compound; space group; functional; remark; energy relative to the composition-weighted average of MgCN2 and ZnCN2 in their R-3m forms [meV per atom]
Mg2ZnC3N6; C2/m; DFT (LDA); doubtful: it includes the strain energy of another functional's geometry; 1.735